Ge2STe (space group Cm), (010)-oriented surface, slab thickness = 9.9 Å | DFT-LDA | theoretical smallest direct gap: 0.658 eV
GeSi3 (space group P-6m2), P incorporated on the Si sublattice (P_Si) (site 3 of 3), 1.85% P-doped | r2SCAN meta-GGA | lattice constant a: 3.872 Å | lattice constant c: 12.73 Å | mean distance from the doped site to its 4 nearest neighbours: 2.385 Å | change in volume per atom: -0.139 %
NbRu2Ti (space group P4/mmm) | DFT (PBE) | density of states within about 0.2 eV of the Fermi level: 0.742 states/eV per atom | mean Fermi velocity: 3.572 10⁵ m/s
CdHgTe2 (space group Cm), neutral Cd vacancy (site 1 of 3), 36-atom cell | DFT (PBEsol) | mean outward shift of the defect site's first shell of neighbours: -0.304 Å | largest shift of a host atom: 0.343 Å
bcc molybdenum | DFT-LDA | density of states within about 0.2 eV of the Fermi level: 0.638 states/eV per atom | mean Fermi velocity: 7.865 10⁵ m/s
CN4Zr5 (space group C2/m), (100)-oriented surface, slab thickness = 14.0 Å | WC | work function: 3.17 eV
CNNbTi (space group P4/mmm) | DFT (PBEsol) | lattice constant a: 3.077 Å | lattice constant c: 4.320 Å
orthorhombic nickel germanide (space group Pnma), (010)-oriented surface, slab thickness = 3.5 Å | DFT (PBE) | density of states within about 0.4 eV of the Fermi level: 0.658 states/eV per atom